rhombohedral Al₅In₂As₄Sb₃ (space group R3m, #160); HSE06; calculated band gap E_g: 0.4 eV